Crystal & Symmetry & Method & Result \\
\hline
Sr$_2$SnSbAs & P2$_1$/m & r2SCAN+rVV10 & energy offset between the first and second valence bands 0.35 eV \\
Zn$_2$MnS$_3$ & Cc & r2SCAN & VB1–VB2 splitting in the spin channel of the VBM 0.01 eV \\
MgRh$_2$Cu & P4/mmm & r2SCAN & CIE L* 80; CIELAB a* 3; colour coordinate b* 1; CIELAB chroma C* 3 \\
cubic RbPbF$_3$ & - & r2SCAN & C$_{11}$ 99.3 GPa; C$_{12}$ 18.3 GPa; C$_{44}$ 7.5 GPa \\
Sc$_6$BTe$_5$ & C2/m & r2SCAN & electronic density of states N(E$_F$) with SO coupling 0.23 per eV per atom \\
In$_2$SnO$_5$ & Pnma & r2SCAN & energy offset between the first and second valence bands 0.00 eV \\
Sr$_4$AsSe$_2$I & P2/m & r2SCAN+rVV10 shifted to the HSE06 gap & refractive index in the long-wavelength limit 2.36; high-frequency dielectric constant ε$_∞$ 5.56; n(589 nm) 2.64; optical anisotropy Δn in the long-wavelength limit 0.055; birefringence at 589 nm 0.218; threshold energy for direct absorption of 1 per micrometer 1.59 eV \\
Sr2ScPaO6 & P21/c & r2SCAN & volume per atom 14.6 Å³ per atom \\